Calculated properties

formula	symmetry	case	method	remark	result
pre-reaction complex of the gas-phase protolysis Ta(NH2)F4 + NH3 → Ta(NH2)2F3 + HF	-	spin multiplicity 1	ωB97M-V//ωB97X-D3(BJ)	not checked against measurements	298 K enthalpy referenced to the isolated reactants -101.0 kJ/mol
solution-phase equilibrium C4H4O6²⁻ + [Sr(H2O)9]²⁺ ⇌ [Sr(C4H4O6)(H2O)6]⁰ + 3 H2O (solvent: water)	-	ligand, in any protonation state: L-tartrate	ωB97M-V/SMD//B3LYP-D4 with 12 explicit outer waters	this method missed its lab check; the method's mean absolute error on like measurements is 2.5 log units	log10 of the complex formation constant at 25 °C 0.5; standard Gibbs energy of reaction (Δ_rG°) at 25 °C -2.7 kJ/mol
reaction Ni(iPr-amd)2(g) + SiH3Cl(g) → NiSi(s) + 2 CH3CH(CH3)NCHCH3(g) + 4/3 CH3CCH(g) + 2 HCN(g) + 10/3 H2(g) + HCl(g)	-	iPr-amd: N,N'-diisopropylacetamidinate	RPBE//rev-vdW-DF2	this method missed its lab check, putting depositions too far uphill	reaction energy (electronic) 4.71 eV; reaction free energy at 200 °C with each gas at 1 bar -1.88 eV; reaction free energy at 300 °C with each gas at 1 bar -3.05 eV; reaction free energy at 400 °C with each gas at 1 bar -4.21 eV
Pt at the Σ19 (116)[1-10] symmetric tilt grain boundary in bcc Mo	-	one solute atom per 0.61 nm²	r²SCAN	only its sign was checked against measurements	free-surface minus interface segregation energy per solute atom (Rice-Wang, negative = embrittling), with the most stable site on either fracture surface -0.43 eV; change in work of separation per unit area (solute at its most stable site on either fracture surface) -0.11 J m-2
gas-phase formation of RhCl2F4 and HF from RhClF5 and HCl by protonolysis	-	-	transition-state theory with Eckart tunneling on PBE0-D3(BJ)//ωB97X-D3(BJ)	the same calculation in ωB97M-V missed its lab check on rates; in ωB97M-V at 300 °C it's limited by collisions, so only an upper bound; overstated, as the saddle lies below the reactants; another path may be far faster	log₁₀ of the second-order rate constant (cm³ molecule⁻¹ s⁻¹) in the infinite-pressure limit at 100 °C -9.4; log₁₀ of the second-order rate constant (cm³ molecule⁻¹ s⁻¹) in the infinite-pressure limit at 200 °C -9.6; log₁₀ of the second-order rate constant (cm³ molecule⁻¹ s⁻¹) in the infinite-pressure limit at 300 °C -9.8; log₁₀ of the second-order rate constant (cm³ molecule⁻¹ s⁻¹) in the infinite-pressure limit at 400 °C -10.0
a Ga vacancy near the interface of Al2O3 on Ga-terminated GaAs(001)	-	0.1 Å into the GaAs from interface 1, the upper cation-terminated (001) face of GaAs against Al2O3, at a site bonded to 2 As + 3 O, Fermi level at the VBM of GaAs, against α-Ga	HISS	one site in one model; includes a wider rearrangement of the stack; not converged with the cell's size; a hybrid's energy for a metal is a doubtful reference; not checked against measurements	defect formation energy in charge state 0 3.15 eV; defect formation energy in charge state -2 4.36 eV; defect formation energy in charge state -3 5.07 eV
amorphous oxide with a metal composition of In:Ga:Zn = 1:4:1	-	O atom (bonded to 2 Ga and 1 Zn; 3.22 Å from the defect) at interstitial H (charge +1; as a hydroxyl; nearest metals Zn at 2.4 Å, Ga at 2.5 Å, Ga at 2.5 Å, In at 2.7 Å and In at 2.8 Å)	r²SCAN	such values missed their lab check; a learned potential made the glass	¹⁷O quadrupolar coupling constant C_Q 5.55 MHz; η_Q 0.24
amorphous In-Ga-O with In:Ga = 3:1	-	O atom (bonded to 3 In; 2.55 Å from the defect) at an O vacancy with one H 3.6 Å away (charge -1; as H on metal; the missing O was bonded to 3 In and 1 Ga; the metals nearest to the vacant site are Ga at 1.3 Å, In at 1.7 Å, In at 2.6 Å, In at 2.6 Å and In at 3.7 Å)	r²SCAN	such values missed their lab check; a learned potential made the glass; metals trap two of the electrons, and in HSE06 such forms are almost never as stable as charge +1	¹⁷O quadrupolar coupling constant C_Q 5.87 MHz; η_Q 0.16
Al[CH3CH(CH2)CH3]3Cl adsorbate on the Al-terminated NiAl(100) slab	-	-	rev-vdW-DF2	-	net Bader charge of the adsorbate -1.07 e; adsorbate-induced work function change, one adsorbate per 1.49 nm² -0.18 eV; highest harmonic vibrational frequency of the adsorbate 3006 cm⁻¹
Zn in place of one Si atom in the top plane of the Si-terminated C49-TiSi2(021) surface	-	axes a < c < b	rev-vdW-DF2	the real surface would probably be partly covered by its own adatoms; metastable, as the impurity lies lower away from the site	Δz of Zn from the topmost clean-surface atoms (positive outward) 0.39 angstrom; off-center displacement of Zn 0.43 angstrom; shortest Zn–Si distance 2.59 angstrom; shortest Zn–Ti distance 2.75 angstrom; Bader charge on Zn -0.15 e; largest host-lattice atomic displacement u_max 0.13 angstrom
tetragonal Ti2CN	I4_1/amd, no. 141	vanadium interstitial, chemically ordered alloy	r²SCAN	-	Bader charge on V 1.12 e; V site moment, m(V) 0 μB; trace of the relaxation volume tensor 19.6 Å³; shortest V-N interatomic distance 1.82 angstrom; shortest V-C interatomic distance 1.86 angstrom; shortest V-Ti interatomic distance 1.96 angstrom
amorphous In-Ga-Zn oxide (In:Ga:Zn = 4:2:3)	-	O atom (bonded to 2 In and 1 Ga; 3.14 Å from the defect) at an O vacancy (charge 0; the missing O was bonded to 1 In, 1 Ga and 1 Zn; nearest metals Ga at 1.7 Å, Zn at 1.9 Å, In at 2.4 Å, Zn at 3.0 Å and Zn at 3.5 Å)	LAK on r²SCAN geometries	such values missed their lab check; a learned potential made the glass	¹⁷O quadrupolar coupling constant C_Q 3.94 MHz
a single Al adatom on Au(100)	-	-	RPBE	the same calculation in r2SCAN+rVV10 missed its lab check on barriers	hopping diffusion barrier E_hop along the lowest-barrier direction 0.835 eV; activation energy for adatom exchange with a surface atom 0.007 eV
amorphous oxide with a metal composition of In:Ga:Zn = 3:2:1	-	O atom (bonded to 1 In, 2 Ga and 1 Zn; 3.38 Å from the defect) at an O vacancy holding one H (charge -1; as H on metal; the missing O was bonded to 2 In, 1 Ga and 1 Zn; nearest metals Ga at 1.6 Å, In at 2.1 Å, In at 2.2 Å, Zn at 2.9 Å and Zn at 3.0 Å)	r²SCAN	such values missed their lab check; a learned potential made the glass; it may ionize in a larger cell; metals trap two of the electrons, and in HSE06 such forms are almost never as stable as charge +1; the sign means little, as η is near 1	¹⁷O quadrupolar coupling constant C_Q 1.39 MHz; η_Q 0.95
baddeleyite (ZrO2)	-	niobium-scandium pair (NbZr–ScZr), lowest-energy configuration for each charge state	HSE	the pair may not be bound; the supercell may bias an open shell's anisotropy; not checked against measurements	lowest principal value of the force dipole tensor at defect charge q = -2, Fermi level at the top of the valence band (positive when it dilates the crystal) -3.9 eV; intermediate principal value of the force dipole tensor (elastic dipole, positive for dilation of the crystal) in the -2 charge state, E_F at the valence band top -0.7 eV; largest eigenvalue of the defect force-dipole tensor at charge -2, with the Fermi level at the valence band edge (positive when the defect expands the lattice) 6.8 eV
bare Si(100), with buckled dimers (p(2×2))	-	band of the Si-N stretch of N bonded to two C and Si (mixed with the symmetric N-C stretch of CH3 bonded to N; one mode per cell) at the reacting site after the step HfCp(NMe2)3 → Hf(C5H5)(NMe2)2* + NMe2*, 1.2 nm² cell	rev-vdW-DF2	the product may have lower forms	mean length of the bonds involved in the stretch 1.770 angstrom
hexagonal MoC	P-6m2, no. 187	vacancy-assisted cadmium migration, Mo-site substitutional–vacancy pair, vacancy also on the Mo site	PBEsol on r²SCAN geometries	not checked against measurements	solute–vacancy binding energy (positive = attractive) 0.94 eV
gaseous AlMeCl2	-	name: dichloro(methyl)aluminium	G0W0@ωB97X-D3(BJ)//ωB97X-D3(BJ)	not checked against measurements	binding energy of occupied level 8, counted from the highest, with levels of like energy grouped 15.2 eV; binding energy of occupied level 9, counted from the highest, with levels of like energy grouped 22.7 eV; binding energy of occupied level 10, counted from the highest, with levels of like energy grouped 25.1 eV
volume diffusion of Au in fcc Ir	-	-	RPBE	the same calculation in r2SCAN missed its lab check	relative stability of substitutional Au (energy above the lowest-energy Au state there) 0.00 eV; relative stability of the Au_Ir–V_Ir pair (energy above the most stable Au state there) 1.25 eV
regular Si-O bond near the a-Al2O3/a-SiO2 interface	-	0.4 Å into the amorphous Al2O3 from interface 1, total charge 0, reaction: Si-O + H2 → Si-H + H-O	RPBE + transition-state theory with a kT/h prefactor	one path at one site in one model; more than one step, with one saddle converged; not checked against measurements	log10(k_forward [s⁻¹]), ZPE included, at 125 °C -22.4; log10(k_forward [s⁻¹]), ZPE included, at 400 °C -7.7; log10 of the backward rate constant in s⁻¹, including ZPE correction, at 125 °C -12.2; log10 of the backward rate constant in s⁻¹, including ZPE correction, at 400 °C -1.7
aqueous [TiF3(OH)(H2O)2]⁻	-	octahedral, doublet	ωB97M-V/SMD//B3LYP-D4 with no outer waters	-	IAO charge on Ti 1.40 e; average intrinsic atomic orbital (IAO) charge per F ligand -0.67 e; IAO partial charge of the OH ligand -0.62 e; mean net charge per inner-sphere water molecule in the intrinsic atomic orbital basis 0.11 e; intrinsic atomic orbital (IAO) charge of the most positive hydrogen 0.427 e; integrated spin density on Ti 0.96
Aurivillius-phase SrBi2Ta2O9	Cmc2_1, no. 36	platinum interstitial (Pt_i)	r²SCAN with HSE06 band edges	a lower state may be missing; a further charge may be stable	lowest stable charge state 2 e
Si-O acid hydrolysis of Si(OH)3-OH by H3O⁺(aq)	-	1 M etchant, 6 more waters treated explicitly, associative channel	ωB97M-V/SMD//B3LYP-D4	this method missed its lab check; probably too high, as the hydronium must stay beside the bond	ΔG‡ at 25 °C (maximum rise in G from the reactants or any prior minimum) 61.5 kJ/mol; log10(k_Eyring/s⁻¹) per bond at 25 °C with 1 mol/L etchant 2.0; decimal logarithm of the second-order Eyring rate coefficient per bond in dm³ mol⁻¹ s⁻¹ at 25 °C and infinite dilution 2.0
gas-phase protolysis TiCpCl3 + N2H4 → Ti(NH2NH)CpCl2 + HCl	-	-	r²SCAN-D4 on a saddle from the learned potential OrbMol-v2	not checked against measurements; DFT didn't confirm this saddle	ΔE_el(separated reactants → TS) for step 2 of 2 on the singlet potential energy surface -20.5 kJ/mol
amorphous In-Zn-O with In:Zn = 1:3	-	O atom (neighbours Zn at 1.95 Å (which has 4 O), Zn at 1.96 Å (4 O), In at 2.10 Å (5 O), Zn at 2.14 Å (4 O)), quenched structure 6, no defects, broadening of 1 eV, energy axis shifted so the ZnO peak matches experiment	LAK with a full core hole on r²SCAN geometries	such values missed their lab check; a learned potential made the glass	O K-edge XANES onset energy at σ = 0.25 Mb 531.65 eV; normalized first moment of the O K-edge XAS spectrum over 528–548 eV 538.40 eV; energy position of peak 1 of 3 in the O K-edge X-ray absorption near-edge structure 535.1 eV; hν at the 2nd of 3 O K-edge absorption maxima 536.7 eV; O K-edge absorption peak energy (3rd of 3 peaks) 539.6 eV
GeO2/Ge(110) stack	-	Ge dangling bond (backed by three Ge) (charge 0; spin moment 1 μB; 0.9 Å into the Ge from the interface; nearest its centre are Ge at 0.0 Å, Ge at 2.4 Å and Ge at 2.4 Å) in a stack	PBEsol on HSE06 geometries	atoms' shifts narrowly missed their lab check; one small model of the interface	initial-state O 1s binding energy shift due to the defect, for a single atom 3.8 Å from the defect centre 0.00 eV; defect-induced Ge 2p core-level binding energy shift (initial-state approximation, mean of 3 atoms at 3.9 Å from the defect centre) -0.02 eV; defect-induced Ge 2p core-level binding energy shift (initial-state approximation, mean of 3 atoms at 4.0 Å from the defect centre) 0.01 eV; defect-induced Ge 2p core-level binding energy shift (initial-state approximation, mean of 2 atoms at 4.1 Å from the defect centre) -0.01 eV; initial-state O 1s binding energy shift due to the defect, for a single atom 4.2 Å from the defect centre -0.01 eV
zinc-blende ZnS	F-43m	Al on Zn's site next to Na on Zn's site, charge 0, atom: Al with 4 S at 2.22 to 2.29 Å, part of the defect	HSE06 ΔSCF on r²SCAN geometries	such values missed their lab check, which had only other elements	Al 2p core-level binding energy shift relative to substitutional Al on the Zn site in charge state +1 -0.47 eV
Pt interstitial in a-MoN	-	starting positions at the largest voids, after relaxation, mean over sites	r²SCAN	this method missed its lab check; a learned potential made the glass; an estimate, as the glass settled further at some sites; other atoms move most in some hops; single hops understate the barrier to diffusion	insertion energy at the transition state of the easiest hop, with respect to bulk Pt 2.19 eV
N3≡Ga• + SH near the polar-face SiO2/Al0.25Ga0.75N interface	-	0.6 Å from interface 1 on the Al0.25Ga0.75N side, metal-face Al0.25Ga0.75N(0001) in contact with SiO2	HSE	one site in one model; the site was built around H, so may be tight; a lower structure may be missing; the passivant also bonds to other atoms; the passivant doesn't stay bonded at the defect; the defect moves or rebonds away from this site; not checked against measurements	E_bind (> 0 for bound) with respect to free SH•, E_F at VBM(Al0.25Ga0.75N) 1.92 eV
4H-SiC	-	aluminum-beryllium pair (AlSi–BeSi), lowest-energy configuration for each charge state	r²SCAN	the spin is unsure; the pair may not be bound; its two charges lie on unlike sites or axes; not checked against measurements	(1−/2−) level relative to the valence band maximum 0.72 eV; pressure dependence of the (-1/-2) level above E_V, d(E_T − E_V)/dP 4 meV/GPa; pressure coefficient of E_C − ε(-1/-2) -2 meV/GPa
cyclo[C(CHO)CHCHCHCH]_ad + O_ad → cyclo[C(CO)CHCHCHCH]_ad + OH_ad on the (111) surface of Pt	-	-	harmonic transition-state theory on r²SCAN+rVV10//rev-vdW-DF2	the same calculation in rev-vdW-DF2 missed its lab check on barriers	log10(k_f/s⁻¹) at 200 °C, per site at unit coverages -0.8; log10(k_f/s⁻¹) at 300 °C, per site at unit coverages 1.6; log10(k_f/s⁻¹) at 400 °C, per site at unit coverages 3.4; log10 of the reverse rate constant in s⁻¹ at 300 °C, per site at unit coverages -2.1
cubic CoSi	P2_13, no. 198	N atoms randomly occupying interstitial sites, concentration of 3.1 per 100 lattice sites, magnetic moments initialized parallel, no lattice vibrations, isotropic average, spin-up and spin-down channels conducting in parallel	r²SCAN + Kubo-Greenwood on PBEsol geometries	not checked against measurements; spin mixing could raise it; unreliable and perhaps mostly an artifact, as the method gives even the perfect crystal a sizable resistivity; the host has few or slow carriers, so it may be off severalfold; this functional tends to overestimate metals' moments	residual (zero-temperature) resistivity 436 μΩ·cm; ρ_res/c (c = defect concentration) 140 μΩ cm per % of sites